First-principles data

## LaNiZn11 (space group C2/m)
r2SCAN results
volume: 15.3 Å³/atom

## ThCr2Si2-type BaCo2As2 (space group I4/mmm)
r2SCAN results
field gradient Vzz (Ba): -8.24 ×10²¹ V/m²
field gradient's asymmetry (Ba): 0.18
quadrupole coupling size (Ba): 47.0 MHz
highest NQR line (Ba): 23.6 MHz
field gradient Vzz (Co): -1.74 ×10²¹ V/m²
field gradient's asymmetry (Co): 0.87

## NaTl3Np2Te6 (space group C2/m)
r2SCAN+rVV10 results
calculated band gap: 0.73 eV

## Ca2LaZn6 (space group P6/mmm)
r2SCAN results
width of hyperbolic range: 0.00 eV
mean interband ε2 from 800 to 2500 nm: 42

## Y6ZnGe2S14 (space group P3)
r2SCAN shifted to the HSE06 gap results
refractive index at 589 nm (across c): 2.69
refractive index at 589 nm (along c): 2.73

## Ru2Ir (space group Pnma)
r2SCAN results
nearest neighbours (Ru–Ru): 2.65 Å
nearest neighbours (Ru–Ir): 2.66 Å

## PbTiO3 (space group C2/m)
r2SCAN+rVV10 results
mean Bader basin volume (Pb): 23.3 Å³
mean Bader basin volume (Ti): 7.8 Å³
mean Bader basin volume (O): 15.2 Å³

## Co2NiRh (space group Pmma)
r2SCAN results
states at the Fermi level per eV per atom of its element (Co 3d): 0.80
states at the Fermi level per eV per atom of its element (Ni 3d): 0.94
states at the Fermi level per eV per atom of its element (Rh 4d): 0.85

## C16H28N2NiO10S4 (space group P-1)
r2SCAN+rVV10 results
field gradient Vzz (N): -2.46 ×10²¹ V/m²
field gradient's asymmetry (N): 0.97
quadrupole coupling size (N): 1.22 MHz
highest NQR line (N): 1.21 MHz
field gradient Vzz (Ni): -13.3 ×10²¹ V/m²
field gradient's asymmetry (Ni): 0.09

## MnCuGa2 (space group P4/mmm)
r2SCAN results
site moments (Mn): 3.36 μB
site moments (Cu): -0.05 μB
site moments (Ga): -0.09 μB

## Pd2Pt5Sb (space group Pbam)
r2SCAN results
states at Fermi level with spin-orbit coupling: 0.76 per eV per atom

## V2Ru3Ga (space group P4/mmm)
r2SCAN results
states at the Fermi level: 0.65 per eV per atom